Computed values

Formula & Symmetry & Functional & Average distance from O to its 2 nearest neighbors [Å] & Average distance from S to its 2 nearest neighbors [Å] \\
\hline
Ti4N4SO & Cm & PBEsol & 1.815 & 2.277 \\